gas-phase dissociative ionization e⁻ + TeH(NMe2) → Te(NMe2)⁺ + H + 2 e⁻
functional: CCSD(T)//ωB97X-D3(BJ)
remark: not checked against measurements
thermochemical threshold energy at 0 K: 9.89 eV